EAM (force field) predicts that Co5Pd [R32] has a bulk modulus of 184 GPa.

DFT (PBE) predicts that AlIn2P2As [I-4m2] has a bulk modulus of 62 GPa.

MACE-MPA-0 (machine-learned potential) gives Ba2PbSn3O9 [P4/mmm] a bulk modulus of 136 GPa.

SevenNet-0 (machine-learned potential) gives Sc6InN7 [R-3m] a bulk modulus of 174 GPa.